Calculated properties

compound  symmetry  case  method  remark  result  measured
PtAg3  No. 139  -  EAM (force field)  -  C44 66.01 GPa; νH 0.360; longitudinal sound velocity vl (polycrystalline) 3.899 km/s; aggregate shear-wave velocity VS 1.823 km/s; ΘD (elastic) 243.3 K  -
In2PAs(100)  No. 29  3.6 Å film  HSEsol  -  computed direct gap Eg,dir 2.603 eV  -
AgCuHgSnS4  No. 82  In on the Sn site, 1 in 4  DFT (r2SCAN)  -  energy of substitution -0.31 eV  -
InGa6As6Sb  No. 8  Sn on the Ga site (site 5 of 6), 1 in 18  hybrid DFT (HSE06)  -  computed occupied-unoccupied gap 0.000 eV  -
HfTiMnRh  P4mm  (110) surface, 6.5 Å film  r²SCAN+rVV10  doubtful  magnetic moment 0.44 μB per atom  -
Ba6PdN  No. 148  As on the N site, 1 in 4  DFT (r2SCAN)  -  lattice constant a 7.654 Å; unit cell dimension c 22.05 Å; mean distance between the dopant and its 6 nearest neighbours 3.219 Å; change in cell volume per atom 4.643 %  -
BaAg4Sb2(100)  No. 136  4.2 Å film  r²SCAN+SOC  -  work function 3.95 eV  -
SrPd3CuB  P6/mmm  In substituting for Pd, 1 in 18  hybrid DFT (HSE06)  -  N(E) within ~0.4 eV of EF 0.291 states/eV per atom  -
Sc6C2Bi3  I4/mmm  (101) surface, 13.0 Å film  r²SCAN+SOC  -  N(E) within ~0.2 eV of EF 0.470 states/eV per atom  -
NbIr  No. 51  Ta on the Nb site (site 1 of 2), 1 in 12  r²SCAN+SOC  -  N(E) within ~0.4 eV of EF 0.844 states/eV per atom  -
SiAsS  P-1  -  HLE17  -  computed energy gap 1.92 eV  -
Zr2Pt2Ga  No. 15  -  HSEsol  -  computed energy gap 0.00 eV  -
alpha-phosphorus(V) nitride  No. 15  Se on the N site (site 3 of 3), 1 in 30  DFT (r2SCAN)  -  computed maximum bandgap in the neighbourhood of the Fermi energy 1.638 eV; computed occupied-unoccupied gap 0.814 eV  P3N5 (amorphous): optical gap = 5.1 eV (film, approximate value)
Y4Os2Ni2SiGe7  No. 8  -  hybrid DFT (HSE06)  -  computed energy gap 0.00 eV  -
Hf4Ti2CN5  No. 1  neutral C-on-N antisite (site 3 of 5), 24-atom cell  SCAN+rVV10  -  N(E) within ~0.4 eV of EF 0.290 states/eV per atom  -
Au5Ag(010)  No. 65  12.4 Å film  PBEsol+D3(BJ)  doubtful: it includes the strain energy of another functional's geometry  surface energy per unit area 2.07 J/m²  -
LaRhPtAl2  No. 129  -  OFR2  -  computed energy gap 0.00 eV  -
Co2Ni7(11-20)  No. 162  4.2 Å film  MACE-MPA-0 (machine-learned potential)  -  surface energy per unit area 2.31 J/m²  -
ScRh3Si7  No. 167  As on the Si site (8-fold site), 1 in 28  DFT (r2SCAN)  -  energy of substitution 1.07 eV  -
Pb4GeTe5(110)  No. 79  7.1 Å film  HSEsol  -  ionization potential 4.95 eV  -
Mn2CoNi  No. 119  -  optPBE-vdW  doubtful  N(E) within ~0.4 eV of EF 1.070 states/eV per atom; spin polarization near EF -14.10 %; maximum local spin moment 2.388 μ_B  -
ScZr3Ru4  R-3m  -  DFT-PBEsol  without LO-TO splitting  highest phonon wavenumber at q = 0 (without LO–TO splitting) 258 cm-1  -
TiTa6Nb2  No. 164  -  DFT (r2SCAN)  -  mean atomic volume 17.9 A^3/atom  -
Sc2ZrIn(100)  No. 139  10.9 Å film  hybrid DFT (HSE06)  -  computed energy gap 0.00 eV  -
Ni5PdSi3  No. 38  -  MACE-MPA-0 (machine-learned potential)  -  modulus of rigidity (Hill average) 58.76 GPa; modulus of elasticity (Hill average) 159.5 GPa; highest Gamma-point phonon wavenumber of the calculated cell 403.1 cm-1; νH 0.357; longitudinal sound velocity vl (polycrystalline) 5.865 km/s; aggregate shear-wave velocity VS 2.765 km/s  -
Ti2NbMo3  No. 5  Cr on the Mo site (next to 6 Mo, 4 Nb and 4 Ti), 1 in 12  DFT (LDA)  -  N(E) within ~0.4 eV of EF 0.971 states/eV per atom  -
Mn8Co  No. 139  -  PBEsol+DMFT  not the ground state  long-time d-shell moment in the paramagnet (maximum over sites) 0.630 μ_B; largest instantaneous d-shell magnetic moment 2.124 μ_B; QP mass enhancement 1.768  -
Sr2Ni4GeSi(10-10)  No. 164  10.5 Å film  DFT-PBEsol  -  work function 3.41 eV  -
Ca4Pt3  No. 166  -  DFT (r2SCAN)  -  mean atomic volume 23.8 A^3/atom  -
Ca2ZnCu11Ge4  No. 139  -  DFT-PBEsol  -  incompressibility 105 GPa  -
HfZrS3Te  No. 6  -  PET-OMat-S (machine-learned potential)  doubtful: it includes the strain energy of another functional's geometry  E_form -1.39 eV atom⁻¹  -
V2W(10-10)  No. 194  12.7 Å film  r²SCAN+SOC  -  work function 4.51 eV  -